Computed values

crystal & symmetry & theory & undoped conductivity over relaxation time (best conducting, 600 K) [×10¹⁸ per Ω m s] & undoped conductivity over relaxation time (best conducting, 900 K) [×10¹⁸ per Ω m s] & undoped conductivity over relaxation time (second, 600 K) [×10¹⁸ per Ω m s] & undoped conductivity over relaxation time (second, 900 K) [×10¹⁸ per Ω m s] & undoped conductivity over relaxation time (third, 600 K) [×10¹⁸ per Ω m s] & undoped conductivity over relaxation time (third, 900 K) [×10¹⁸ per Ω m s] \\
\hline
Cu2HgSnSeS3 & Cm & HSE06 + SOC & 0.012 & 0.16 & 0.011 & 0.15 & 0.010 & 0.14 \\